| Compound | Space group | System | Theory | ΔEf [eV] |
|---|---|---|---|---|
| CdZn₆O₇ | #44 | V_O (q = 0) (site 3 of 4), 28-atom supercell, elemental reference states | DFT-HSE06 | 3.43 |
| ZnGa₂SnN₄ | #82 | Sn_Zn (q = 0), 40-atom supercell, elemental reference states | DFT-r2SCAN | 3.38 |